Simulation summary

Within transition-state theory on ωB97M-V//r2SCAN+rVV10, the reaction O-H* + Ge2H6 → O-GeH2(GeH3)* + H2 on amorphous SiO2 dried to 1.4 free OH per nm², with strained Si atoms exposed (1.45 nm² slab cell, gas phase at 10 Pa) (remark: r2SCAN+rVV10 missed its lab check on sticking probabilities; one patch of a glass that a learned potential made; the slab has a lower form; with estimated vibrations) is found to have a log10 of the net rate per site in s⁻¹, ignoring competing reactions (150 °C) of -19.6, a log10 of the net rate per site in s⁻¹, ignoring competing reactions (250 °C) of -16.0, a log10 of the net rate per site in s⁻¹, ignoring competing reactions (350 °C) of -13.5 and a log10 of the net rate per site in s⁻¹, ignoring competing reactions (450 °C) of -11.7.

The reaction O-[C4H12NSi]* + MoO2Br2 → O-MoOBr2(O[C4H12NSi])* at a full inhibitor layer of bis(dimethylamino)dimethylsilane (bound by SiMe2(NMe2)2 + H* → SiC4H12N* + C2H7N; 1.8 per nm²) on a-Al2O3 (7.2 OH/nm²) (1.11 nm² slab cell, gas phase at 10 Pa) was studied in transition-state theory on rev-vdW-DF2//r2SCAN+rVV10 (remark: not checked against measurements; from a constrained structure, not a true saddle; one patch of a glass that a learned potential made; the product can fall back, so it assumes a further step that takes 1 s; the slab has a lower form; with estimated vibrations), where its log10 of the net rate per site in s⁻¹, ignoring competing reactions (250 °C) equals -13.6, its log10 of the net rate per site in s⁻¹, ignoring competing reactions (400 °C) equals -10.7 and its log10 of the net rate per site in s⁻¹, ignoring competing reactions (550 °C) equals -10.0.

The reaction SiH2I2 → SiH2I* + I* at a full inhibitor layer of aniline (bound by aniline → C6H6N* + ½ H2; 2.0 per nm²) on clean (110) surface of tungsten (1.48 nm² slab cell, gas phase at 10 Pa) was studied in transition-state theory on rev-vdW-DF2//r2SCAN+rVV10 (remark: not checked against measurements; an upper limit; with estimated vibrations), where its log10 of the net rate per site in s⁻¹, ignoring competing reactions (250 °C) equals 4.1, its log10 of the net rate per site in s⁻¹, ignoring competing reactions (400 °C) equals 4.1 and its log10 of the net rate per site in s⁻¹, ignoring competing reactions (550 °C) equals 4.0.

The reaction [C5HF6O2]* + Hf(NMe2)4 → NMe2* + [C5HF6O2]Hf(NMe2)3* (Hf(NMe2)4 = tetrakis(dimethylamido)hafnium) at a full inhibitor layer of hexafluoroacetylacetone (enol) (bound by Hhfac + OH* → C5HO2F6* + H2O; 2.5 per nm²) on a-HfO2 (6.7 OH/nm²) (1.19 nm² slab cell, gas phase at 10 Pa) was studied in transition-state theory on rev-vdW-DF2//r2SCAN+rVV10 (remark: not checked against measurements; from a constrained structure, not a true saddle; one patch of a glass that a learned potential made; the final products' energy is unknown; with estimated vibrations), where its log10 of the net rate per site in s⁻¹, ignoring competing reactions (150 °C) equals -45.2, its log10 of the net rate per site in s⁻¹, ignoring competing reactions (250 °C) equals -37.8 and its log10 of the net rate per site in s⁻¹, ignoring competing reactions (350 °C) equals -32.8.